compound; symmetry; case; functional; remark; result
hcp elemental tin; -; -; r2SCAN meta-GGA; -; "N(E) within ~0.2 eV of EF 0.491 states/eV per atom; mean magnitude of the group velocity on the Fermi surface 13.02 10⁵ m/s"
HfV2SnS8; Pm, #6; -; BEEF-vdW; doubtful: it relaxed to a cell whose proportions differ from the given one's by over 8%; volume per atom 22.2 Å³/atom
Sr2Cu2ScAlN2; Imma, #74; -; r2SCAN+D3(BJ)-ATM+SOC; -; N(E) within ~0.4 eV of EF 0.243 states/eV per atom
GeSiCSn; Pm, #6; V(C)[0] defect (next to 1 Si), 32-atom cell; r2SCAN meta-GGA; -; N(E) within ~0.4 eV of EF 0.164 states/eV per atom